Simulation summary

Crystal & Symmetry & Method & Result \\
\hline
Ga1 Ge1 Sn8 & P1, #1 & r2SCAN meta-GGA & volume per atom 33 Å3/atom \\
Zn2PCl & Pna21 & r²SCAN, static, by perturbation theory & zero-frequency second-order non-linear optical coefficient d of the powder 10.82 pm/V; static-limit second-order nonlinear coefficient d for identical polarisations at the optimum orientation 21.27 pm/V \\